* SbTe3 (space group P1): r²SCAN+rVV10 ΔEf -0.06 eV per atom
* CaIn2TiO6 (space group Pca21): r²SCAN ΔEf -2.59 eV per atom
* Ir2PdGe (space group P21/m): r²SCAN ΔEf -0.21 eV per atom
* Ti2CO2 (space group Cm): r²SCAN+rVV10 ΔEf -2.26 eV per atom
* CuGa(CO3)2 (space group C2): r²SCAN+U+rVV10 ΔEf -1.39 eV per atom
* La3GaP4 (space group P2/m): r²SCAN+rVV10 ΔEf -1.36 eV per atom
* CoIr2S5 (space group C2/c): HSE06+D3 ΔEf -0.58 eV per atom
* NbFe2Rh3 (space group P-4m2): r²SCAN ΔEf -0.34 eV per atom
* CuGa2RhS5 (space group Pm): r²SCAN+rVV10 ΔEf -0.72 eV per atom
* La2Sn2O5 (space group P21/m): r²SCAN+rVV10 ΔEf -2.75 eV per atom
* Cu3CdAs4 (space group I-42m): r²SCAN+rVV10 ΔEf 0.24 eV per atom
* V2OCl4 (space group P42/m): r²SCAN+U+rVV10 ΔEf -1.72 eV per atom
* CaMgO2 (space group C2/m): r²SCAN+rVV10 ΔEf -3.07 eV per atom
* ZnBe3Mo4N8 (space group Pm): r²SCAN ΔEf -0.76 eV per atom
* MgZrSnO4 (space group P21/c): r²SCAN+rVV10 ΔEf -2.83 eV per atom
* Fe3Sc5O12 (space group P-6m2): r²SCAN ΔEf -2.98 eV per atom
* ScZr3N5 (space group R3), non-spin-polarized: r²SCAN ΔEf -1.69 eV per atom
* Cs4NaInSn3 (space group Cc): r²SCAN ΔEf -0.36 eV per atom
* MnF3 (space group P6/m): r²SCAN+U+rVV10 ΔEf -2.73 eV per atom; vs observed: MnF3 (C2/c): formation enthalpy -1071.1 kJ/mol (298 K)
* Ca2Sn (space group P63/mmc): r²SCAN ΔEf -0.75 eV per atom
* RbNbO3 (space group P63mc): r²SCAN ΔEf -2.65 eV per atom
* TiTl2 (space group C2/m): optB86b-vdW ΔEf 0.35 eV per atom
* CoSe2 (space group Pbca): r²SCAN ΔEf -0.32 eV per atom; vs observed: CoSe2 (phase not stated): formation enthalpy -105.5 kJ/mol (298 K)
* RuV2O6 (space group P21/c): r²SCAN+U ΔEf -2.03 eV per atom
* BaSiAs2S6 (space group P21/c): r²SCAN ΔEf -0.78 eV per atom
* Ti3BO (space group R-3m): r²SCAN ΔEf -1.49 eV per atom
* Ni2TiSiO6 (space group Pm): r²SCAN+U ΔEf -2.40 eV per atom
* Fe2O3 (space group C2/m): r²SCAN+U ΔEf -1.66 eV per atom; vs observed: Fe2O3 (α, R-3c): formation enthalpy -196.5 kcal/mol, or -1.7042 eV/atom (298 K)
* Ca2Nb3W3O18 (space group P-3m1): r²SCAN ΔEf -2.61 eV per atom
* Na3BO3 (space group Cmcm): r²SCAN ΔEf -2.10 eV per atom
* Mg2Sc2Se5 (space group P-1): r²SCAN+rVV10 ΔEf -1.74 eV per atom
* Cu2AuGe (space group Pmma): r²SCAN ΔEf 0.00 eV per atom